PBE run on MgCd₄Se₅ (R3m, no. 160), (112̄0) face, 6.5 Å thin film finished: surface formation energy = 0.32 J m-2